RPBE//r2SCAN+rVV10 run on α-cristobalite SiO₂(101) surface with 4.9 single silanol groups/nm², reaction O-InEt2* + NH3 → O-InEt(NH2)* + C2H6 (co-reactant's ligand exchange; following O-H* + InEt3 → O-InEt2* + C2H6; the grafted In is bonded to one O and one OH of the surface), calculated in a cell of 1.63 square nanometers (remark: not checked against measurements; includes a rearrangement of the surface) finished: E_ads before reaction (negative = bound) = -0.62 eV
HSE06-D3(BJ)//r2SCAN+rVV10 run on hydroxylated wurtzite ZnO(0001) (5.6 bridging OH nm⁻²), reaction O-SnMe(NMe2)2* + H2O → O-SnMe(NMe2)(OH)* + HNMe2 (co-reactant's ligand exchange; following O-H* + SnMe(NMe2)3 → O-SnMe(NMe2)2* + HNMe2; the grafted Sn is bonded to one O and one OH of the surface), cell cross-section 1.08 nm² parallel to the surface (remark: not checked against measurements; the polar slab has an unscreened field; the reference surface relaxed to a lower form; the surface rearranged as it relaxed) finished: reactant adsorption energy (negative if bound) = -1.28 eV, reaction energy from separated reactants to separated products = -0.70 eV, E(adsorbed products) − E(separated reactants), before desorption = -1.22 eV, energy needed to release the adsorbed product into the gas phase = 0.52 eV
HSE06-D3(BJ)//r2SCAN+rVV10 run on otherwise H-covered Si(001)-2×1, reaction P(SiH3)3(g) → P(SiH3)2* + SiH3* (dissociative adsorption) at neighbouring atoms of two dimers in one row (bare Si and bare Si), 2.36 nm² cell (remark: not checked against measurements) finished: reactant adsorption energy (negative if bound) = -1.86 eV, product energy referenced to the separated reactants = -3.18 eV
RPBE//r2SCAN+rVV10 run on clean InP(001)-2×4 with mixed dimers, reaction Bi(CH3)3(g) → Bi(CH3)2* + CH3* (dissociative adsorption; Bi(CH3)2 goes to the In atom and CH3 to the P atom) at the two atoms of one dimer (bare In and bare P), 2.77 nm² cell (remark: not checked against measurements) finished: E_ads before reaction (negative = bound) = -0.09 eV, final-state energy referenced to the separated reactants = -0.74 eV
r2SCAN+rVV10 run on slab of Ge(111) whose top-layer atoms are each capped with one H, etch step (*Ge)2GeBr2 + HBr(g) → (*Ge)GeBr3 + *GeH (HBr breaking the Ge-Ge back bond; once the site has reacted with 1 HBr), computational cell spanning 1.25 nm² in the surface plane (remark: not checked against measurements) finished: E_ads of the reactant (negative if bound) = -0.27 eV, relative energy of the product (separated reactants = 0) = -0.13 eV
HSE06-D3(BJ)//r2SCAN+rVV10 run on otherwise adsorbate-free InN(112̄0) surface, reaction NH3(g) + CH3* → NH2* + CH4(g) (exchange with a surface group; the molecule's H atom bonds to the surface group's C atom, and the rest of the molecule stays on the surface) at a surface In atom, H on an adjacent N, 1.40 nm² surface cell (remark: not checked against measurements) finished: reactant adsorption energy (negative if bound) = -1.56 eV, reaction energy from separated reactants to separated products = 0.07 eV, E(adsorbed products) − E(separated reactants), before desorption = -0.16 eV, energy needed to release the adsorbed product into the gas phase = 0.23 eV
HSE06-D3(BJ)//r2SCAN+rVV10 run on a-Si₃N₄ with 4.3 NH₂/nm² and 4.3 NH/nm², etch step (*N)SiF3 + HF(g) → *NH + SiF4(g) (HF breaking the last Si-N back bond, with a neighbouring group of the surface as the proton's relay; once the site has reacted with 2 HF), at the silicon atom originally bound to fluorine at 1.58, 1.58 and 1.58 Å and to nitrogen at 1.67 Å, with the 1.67 Å bond being cleaved, 1.16 nm² slab model (remark: not checked against measurements; one patch of a glass that a learned potential made; one site of one small amorphous model; the surface is metastable, as it has a lower form) finished: E_ads of the reactant (negative if bound) = -0.74 eV, energy of reaction for the most favourable site examined, with reactants and products at infinite separation = 0.03 eV
HSE06-D3(BJ)//r2SCAN+rVV10 run on bare (010) surface of β-Ga₂O₃, ligand transfer O* + TiF4 → O-TiF3* + F*, which hands F to a top Ga atom (originally bonded to 3 O), simulation cell with a 1.37 nm² cross-section parallel to the surface (remark: not checked against measurements; the surface is metastable, as it has a lower form) finished: reactant adsorption energy before reaction (negative means binding) = -2.99 eV, energy of reaction, separated reactants to product = -3.10 eV
r2SCAN+rVV10 run on clean Si(001) (2×1) with two atomic layers of Ge on top, reaction SiH4(g) → SiH3* + H* (dissociative adsorption) at the two atoms of one dimer (bare Ge and bare Ge), cell cross-section 2.36 nm² parallel to the surface (remark: not checked against measurements) finished: reactant adsorption energy (negative if bound) = -0.41 eV
HSE06-D3(BJ)//r2SCAN+rVV10 run on 5-fold site on the ScF₃(100) surface, ligand transfer F* + BCl3 → Cl* + BFCl2, which hands Cl to a top Sc atom (originally bonded to 5 F; already with 1 Cl in place of as many F), simulation cell with a 1.62 nm² cross-section parallel to the surface (remark: not checked against measurements) finished: reactant adsorption energy before reaction (negative means binding) = -1.32 eV, ΔE_rxn (separated reactants → separated products, lowest-energy surface configuration found) = -0.20 eV
RPBE//r2SCAN+rVV10 run on amorphous InGaZnO4 with 6.9 OH per nm², reaction O-H* + InEt3 → O-InEt2* + C2H6 (first ligand exchange), 1.16 nm² cell (remark: not checked against measurements; one patch of a glass that a learned potential made) finished: E_ads before reaction (negative = bound) = 0.17 eV, reaction energy from separated reactants to separated products = -1.37 eV, energy of reaction ΔE_r at the most favourable site studied (reactants and products both separated) = -1.39 eV, energy of reaction with all products still adsorbed, relative to the isolated reactants = -1.00 eV, energy change on desorption of the product molecule (adsorbed → gas) = -0.37 eV
HSE06-D3(BJ)//r2SCAN+rVV10 run on hydroxylated monoclinic HfO2(-111), with 2.3 terminal OH, 2.3 bridging OH and 2.3 H2O per nm², reaction O-H* + ZrCp(NMe2)3 → O-Zr(C5H5)(NMe2)2* + HNMe2 (first ligand exchange), 1.31 nm² cell (remark: not checked against measurements) finished: reactant adsorption energy (negative if bound) = -1.25 eV, reaction energy from separated reactants to separated products = -1.84 eV, E(adsorbed products) − E(separated reactants), before desorption = -1.42 eV
ωB97M-V//r2SCAN+rVV10 run on clean rutile TiO₂(110), reaction TiCl4 → TiCl3* + Cl* (dissociative adsorption), cell cross-section 1.15 nm² parallel to the surface (remark: not checked against measurements; sensitive to the slab's thickness) finished: reactant adsorption energy (negative if bound) = -0.83 eV, product energy referenced to the separated reactants = -1.99 eV, product energy referenced to the separated reactants, at the energetically preferred site found = -2.78 eV
HSE06-D3(BJ)//r2SCAN+rVV10 run on hydroxylated bixbyite In₂O₃(111) with 3.4×10¹⁴ cm⁻² bridging OH groups, reaction O-H* + SnMe(NMe2)3 → O-SnMe(NMe2)2* + HNMe2 (first ligand exchange), cell cross-section 1.78 nm² parallel to the surface (remark: not checked against measurements) finished: reactant adsorption energy (negative if bound) = -1.65 eV, reaction energy from separated reactants to separated products = -1.14 eV, energy of reaction from isolated reactants to isolated products, at the best site identified = -1.85 eV, E(adsorbed products) − E(separated reactants), before desorption = -1.96 eV, energy needed to release the adsorbed product into the gas phase = 0.83 eV
r2SCAN+rVV10 run on AlN(101̄0) surface with one NH₂ bonded to each topmost Al atom and one H to each topmost N atom, reaction N-AlMeCl* + NH2 → N-AlMe(NH2)* + Cl (ligand's substitution by a radical; following N-H* + AlMe2Cl → N-AlMeCl* + CH4; the grafted Al is bonded to one N and one NH2 of the surface), calculated in a cell of 0.93 square nanometers (remark: not checked against measurements; no other adsorption site was searched) finished: E_ads before reaction (negative = bound) = -0.22 eV
r2SCAN+rVV10 run on clean GaAs(110), reaction Ga(CH3)3(g) → Ga(CH3)2* + CH3* (dissociative adsorption; Ga(CH3)2 goes to the Bi atom and CH3 to the Ga atom) at two bonded surface atoms (bare Ga and bare Bi), 1.35 nm² cell (remark: not checked against measurements) finished: reactant adsorption energy (negative if bound) = -0.60 eV, product energy referenced to the separated reactants = -1.11 eV
r2SCAN+rVV10 run on LiF(100), ligand transfer F* + HBr → Br* + HF, which hands Br to a top Li atom (originally bonded to 5 F), 1.18 nm² cell (remark: not checked against measurements) finished: reactant adsorption energy before reaction (negative means binding) = -0.32 eV, reaction energy from the separated reactants to the separated products = 0.33 eV, energy of the adsorbed products relative to the separated reactants, before desorption = -0.08 eV, energy of the desorbed gaseous product relative to its adsorbed state = 0.41 eV
HSE06-D3(BJ)//r2SCAN+rVV10 run on otherwise adsorbate-free GaN(101̄0) surface, reaction N2H4(g) + C2H5* → N2H3* + C2H6(g) (exchange with a surface group; the molecule's H atom bonds to the surface group's C atom, and the rest of the molecule stays on the surface) at a surface Ga atom, H on an adjacent N, 1.32 nm² surface cell (remark: not checked against measurements) finished: reactant adsorption energy (negative if bound) = -2.11 eV, reaction energy from separated reactants to separated products = -0.41 eV, E(adsorbed products) − E(separated reactants), before desorption = -0.85 eV, energy needed to release the adsorbed product into the gas phase = 0.44 eV
ωB97M-V//r2SCAN+rVV10 run on α-AlF₃(011̄2) at its fivefold-coordinated site, ligand transfer F* + SiHCl(CH3)2 → H* + SiFCl(CH3)2, which hands H to a top Al atom (originally bonded to 5 F), simulation cell with a 1.92 nm² cross-section parallel to the surface (remark: not checked against measurements) finished: reactant adsorption energy before reaction (negative means binding) = -1.03 eV, reaction energy from the separated reactants to the separated products = 0.90 eV, energy of the adsorbed products relative to the separated reactants, before desorption = 0.83 eV
RPBE//r2SCAN+rVV10 run on clean GaAs(001)-c(4×4)β, reaction As(CH3)3(g) → As(CH3)2* + CH3* (dissociative adsorption) at the two atoms of one dimer (bare As and bare As), the dimer is the middle one of its block, 1.28 nm² cell (remark: not checked against measurements) finished: reactant adsorption energy (negative if bound) = 0.27 eV, product energy referenced to the separated reactants, at the energetically preferred site found = 0.50 eV
rev-vdW-DF2//r2SCAN+rVV10 run on bare zinc-blende ZnS(110), etch step *ZnBr + HBr(g) → *ZnBr-Br + H (on 1 S), where Br is shared with Zn (HBr splitting its H-Br bond; once the site has reacted with 1 HBr), 1.22 nm² cell (remark: not checked against measurements) finished: reactant adsorption energy before reaction (negative means binding) = -0.82 eV, energy of reaction, separated reactants to product = -0.60 eV
RPBE//r2SCAN+rVV10 run on clean InAs(001)(2×4)-β2, reaction Si2H6(g) → SiH3* + SiH3* (dissociative adsorption; SiH3 goes to the In atom and SiH3 to the As atom) at a threefold atom at the trench's edge and the dimer atom that it bears (bare In and bare As), cell cross-section 2.96 nm² parallel to the surface (remark: not checked against measurements) finished: reactant adsorption energy (negative if bound) = 0.33 eV, product energy referenced to the separated reactants, at the energetically preferred site found = -0.22 eV
HSE06-D3(BJ)//r2SCAN+rVV10 run on H-precovered 4H-SiC(0001̄) surface with bilayer steps, bare only where the reaction needs open sites, reaction SiF4(g) → SiF3* + F* (dissociative adsorption; SiF3 goes to the Si atom and F to the C atom) at an atom of a step's edge and the lower terrace's nearest (bare Si and bare C), cell cross-section 2.62 nm² parallel to the surface (remark: not checked against measurements) finished: reactant adsorption energy (negative if bound) = -0.37 eV, product energy referenced to the separated reactants = -0.86 eV, product energy referenced to the separated reactants, at the energetically preferred site found = -3.07 eV
HSE06-D3(BJ)//r2SCAN+rVV10 run on hydroxylated α-Al2O3(0001), with 15.3 bridging OH per nm², reaction O-H* + LaCp3 → O-La(C5H5)2* + CpH (first ligand exchange), 1.37 nm² cell (remark: not checked against measurements; a ligand has slipped in that state) finished: E_ads before reaction (negative = bound) = -1.75 eV